Calculated properties

Compound, Symmetry, Case, Theory, Remark, Result
Sc₄Au₃Sn, "R3̄m, No. 166", "Ge_{Sn} center, on 1 of 4 sublattice sites", HSEsol, -, density of states within about 0.4 eV of the Fermi level 0.429 states/eV per atom
ScPd2Ga, Fm-3m, "Pb substituting for Ga, 25% Pb", WC, -, density of states within about 0.4 eV of the Fermi level 0.511 states/eV per atom
BaAg2SiSe2Te2, C2, "(100) surface, 7.3 Å film", TASK, -, electron affinity 2.8 eV
NiTa₂S₆, -, "Vac_{S}⁰ center (next to 1 Ni) in a sheet, 27 atoms/cell", DFT-r2SCAN, doubtful, net spin moment of the cell 1.782 μB
Zr₂TiS₆, -, "Vac_{S}⁰ center (next to 2 Ti and 1 Zr) in a sheet, 27 atoms/cell", DFT-r2SCAN, -, electron affinity 5.3 eV
(101) Ti₄WGe₃ surface, "I4/mcm, No. 140", 9.0-Å-thick slab, DFT-r2SCAN, -, density of states within about 0.2 eV of the Fermi level 0.866 states/eV per atom
Sc₉ZrAl₂, "P4/mmm, No. 123", "Ga_{Al} center, on 1 of 4 sublattice sites", DFT-r2SCAN, -, lattice constant a 4.451 Å; lattice constant c 13.62 Å; mean distance from the doped site to its 12 nearest neighbours 3.146 Å; change in volume per atom -0.510 %
Y₂RuNi₃P₄, "P4̄m2, No. 115", "Vac_{P}⁰ center (site 1 of 3), 30 atoms per supercell, pure elements as reference", DFT-PBEsol, -, formation energy 1.1 eV